First-principles data

CrAl2 [I41/amd], (001) surface, 11.5 Å film / GGA-PBEsol / specific surface energy: 1.80 J m⁻²
Cs2InBiI6 [R-3], (10-10) surface, 10.2 Å film / GGA-PBEsol / specific surface energy: 0.14 J m⁻²
CuNi₃(010) surface [#12], 3.7 Å film / MEAM (force field) / specific surface energy: 1.78 J m⁻²
GePtYb(001) surface [#62], 14.9 Å film / r²SCAN / specific surface energy: 1.45 J m⁻²
Fe₂Ni₂Pd(100) surface [#127], 6.7 Å film / EAM (force field) / specific surface energy: 1.43 J m⁻²
AuSi₂SrZn(100) surface [#119], 6.4 Å film / HSE (remark: doubtful: it includes the strain energy of another functional's geometry) / specific surface energy: 0.99 J m⁻²
AgAuIn(110) surface [#107], 11.2 Å film / HSE (remark: doubtful: it includes the strain energy of another functional's geometry) / specific surface energy: 0.50 J m⁻²
Br₂Li₅N(010) surface [#71], 6.0 Å film / HISS (remark: doubtful: it includes the strain energy of another functional's geometry) / specific surface energy: 0.34 J m⁻²
Pt8PdAl2 [C2/m], (001) surface, 17.8 Å film / HSE (remark: doubtful: it includes the strain energy of another functional's geometry) / specific surface energy: 1.96 J m⁻²
MgIr4 [I4/m], (110) surface, 4.3 Å film / HSE (remark: doubtful: it includes the strain energy of another functional's geometry) / specific surface energy: 2.91 J m⁻²
Cu₂F₆La(110) surface [#12], 11.1 Å film / WC (remark: doubtful: it includes the strain energy of another functional's geometry) / specific surface energy: 0.33 J m⁻²
AlCuIrZr(110) surface [#216], 4.4 Å film / r²SCAN / specific surface energy: 1.68 J m⁻²
RuCuAl2 [Fm-3m], (110) surface, 4.2 Å film / BEEF-vdW (remark: doubtful: it includes the strain energy of another functional's geometry) / specific surface energy: 1.57 J m⁻²
Hf₂Ni₂Zn₃(100) surface [#12], 8.2 Å film / DFT-LDA (remark: doubtful: it includes the strain energy of another functional's geometry) / specific surface energy: 2.56 J m⁻²
CrRh₅(10-10) surface [#189], 8.0 Å film / MACE-MPA-0 (machine-learned potential) / specific surface energy: 2.56 J m⁻²
Ti4NiBi2 [I4/mcm], (100) surface, 10.5 Å film / r²SCAN / specific surface energy: 1.34 J m⁻²
Cu₂GeSeTe₂(100) surface [#44], 8.5 Å film / TM (remark: doubtful: it includes the strain energy of another functional's geometry) / specific surface energy: 0.41 J m⁻²
GaNTi₂ MAX phase(10-10) surface, 5.2 Å film / HSE (remark: doubtful: it includes the strain energy of another functional's geometry) / specific surface energy: 2.39 J m⁻²
AgNi₃SbSn₂(010) surface [#8], 10.3 Å film / GGA-PBEsol / specific surface energy: 1.11 J m⁻²
LiO₃Ru(001) surface [#62], 5.0 Å film / HISS (remark: doubtful: it includes the strain energy of another functional's geometry) / specific surface energy: 1.12 J m⁻²
Ga₂IrLa₅(010) surface [#55], 6.0 Å film / HSE12s (remark: doubtful: it includes the strain energy of another functional's geometry) / specific surface energy: 0.81 J m⁻²
Ru₅ScV₄(110) surface [#123], 8.5 Å film / HSE (remark: doubtful: it includes the strain energy of another functional's geometry) / specific surface energy: 2.26 J m⁻²
Al₃MgRu₂(101) surface [#123], 11.7 Å film / r²SCAN+D3(BJ)-ATM+SOC / specific surface energy: 2.53 J m⁻²
YIr2P2 [P4/nmm], (100) surface, 4.1 Å film / r²SCAN+D3(BJ)-ATM / specific surface energy: 1.64 J m⁻²